At the r2SCAN meta-GGA level, a-As28Se28Te24Ge20 (remark: a learned potential made the glass) shows a static k value of 15.108.
According to r2SCAN meta-GGA, a-HfO2-Y2O3 (31.6 mol% Y2O3, balance HfO2) (remark: a learned potential made the glass) has a static k value of 19.321.
According to r2SCAN meta-GGA, a-Al2O3-B2O3-SiO2 (28.5 mol% Al2O3 and 25.4 mol% B2O3, balance SiO2) (remark: a learned potential made the glass) has a static k value of 4.757.
At the r2SCAN meta-GGA level, a-Ge44S23Te22Se11 (remark: a learned potential made the glass) shows a static k value of 19.834.
According to r2SCAN meta-GGA, amorphous Al2O3/Ga2O3-doped SnO2 (11 mol% Al2O3 and 5.2 mol% Ga2O3) (remark: a learned potential made the glass) has a static k value of 13.930.
At the r2SCAN meta-GGA level, a-Ta2O5-ZrO2-HfO2 (36 mol% HfO2 and 24.2 mol% Ta2O5, balance ZrO2) (remark: a learned potential made the glass) shows a static k value of 19.669.
According to r2SCAN meta-GGA, a-Al2O3-HfO2-SrO (37.1 mol% HfO2 and 20 mol% SrO, balance Al2O3) (remark: a learned potential made the glass) has a static k value of 10.830.
According to r2SCAN meta-GGA, amorphous In82W12Ga6 oxide (remark: a learned potential made the glass) has a static k value of 16.798.
At the r2SCAN meta-GGA level, amorphous Y65Zr19Hf10Ta6 oxide (remark: a learned potential made the glass) shows a static k value of 20.186.
At the r2SCAN meta-GGA level, amorphous Hf61Zr30Sc9 oxynitride with 18% N (remark: a learned potential made the glass) shows a static k value of 22.422.
According to r2SCAN meta-GGA, amorphous Si81Sr19 oxynitride with 38% N (remark: a learned potential made the glass) has a static k value of 7.703.
At the r2SCAN meta-GGA level, a-In0.79Sn0.21O1.605 (remark: a learned potential made the glass) shows a static k value of 15.657.
At the r2SCAN meta-GGA level, a-Te46Se28Ge15Sb11 (remark: a learned potential made the glass) shows a static k value of 25.473.
According to r2SCAN meta-GGA, a-S59Te22Ge19 (remark: a learned potential made the glass) has a static k value of 10.133.
At the r2SCAN meta-GGA level, amorphous Hf84La16 oxynitride with 49% N (remark: a learned potential made the glass) shows a static k value of 25.042.
At the r2SCAN meta-GGA level, amorphous Ge22As14Se53Te11 (remark: a learned potential made the glass) shows a static k value of 10.179.
At the r2SCAN meta-GGA level, amorphous TiO2/Al2O3-doped ZrO2 (9.3 mol% TiO2 and 3.1 mol% Al2O3) (remark: a learned potential made the glass) shows a static k value of 23.772.
According to r2SCAN meta-GGA, a-Ga2O3-SnO2 (36.1 mol% SnO2, balance Ga2O3) (remark: a learned potential made the glass) has a static k value of 12.470.
According to r2SCAN meta-GGA, amorphous Hf80Zr20 oxide (remark: a learned potential made the glass) has a static k value of 19.986.
According to r2SCAN meta-GGA, amorphous Ge49S51 (remark: a learned potential made the glass) has a static k value of 19.006.
At the r2SCAN meta-GGA level, amorphous La2O3/SiO2-doped HfO2 (7 mol% La2O3 and 6.4 mol% SiO2) (remark: a learned potential made the glass) shows a static k value of 18.259.
According to r2SCAN meta-GGA, a-Sn0.6In0.26Ga0.14O1.8 (remark: a learned potential made the glass) has a static k value of 15.286.
At the r2SCAN meta-GGA level, a-Ta2O5-SiO2-TiO2-Ga2O3 (20.6 mol% SiO2, 20.6 mol% TiO2 and 4.8 mol% Ga2O3, balance Ta2O5) (remark: a learned potential made the glass) shows a static k value of 15.925.
At the r2SCAN meta-GGA level, a-TiO2-La2O3-ZrO2-WO3 (27.9 mol% ZrO2, 19.8 mol% WO3 and 16.3 mol% La2O3, balance TiO2) (remark: a learned potential made the glass) shows a static k value of 22.168.
According to r2SCAN meta-GGA, amorphous Na2O-doped SiO2 (2.6 mol% Na2O) (remark: a learned potential made the glass) has a static k value of 4.262.
At the r2SCAN meta-GGA level, amorphous Si39.6Zr2.5O5.2N52.7 (remark: a learned potential made the glass) shows a static k value of 9.683.
According to r2SCAN meta-GGA, amorphous Al2O3/WO3-doped SnO2 (15.6 mol% Al2O3 and 8.1 mol% WO3) (remark: a learned potential made the glass) has a static k value of 13.461.
According to r2SCAN meta-GGA, a-Ge32Se28Sb20S20 (remark: a learned potential made the glass) has a static k value of 20.070.
According to r2SCAN meta-GGA, a-Si0.58H0.42 (1.923 g/cm3) (remark: a learned potential made the glass) has a static k value of 9.961.
According to r2SCAN meta-GGA, a-Si0.93Zr0.07O2 (remark: a learned potential made the glass) has a static k value of 4.256.
According to r2SCAN meta-GGA, a-Se78Si22 (remark: a learned potential made the glass) has a static k value of 6.068.
At the r2SCAN meta-GGA level, a-SiO2-Al2O3-ZrO2 (20.9 mol% ZrO2 and 16.3 mol% Al2O3, balance SiO2) (remark: a learned potential made the glass) shows a static k value of 6.708.